Calculated properties

Q: What does PET-OMAD-S (machine-learned potential) give for YSc3Al2N6 (space group P3m1) (P3m1 order with 25% unlike pairs)?
A: The ΔE relative to the P3m1 ordered structure (17% unlike pairs) is 2.225 meV per atom.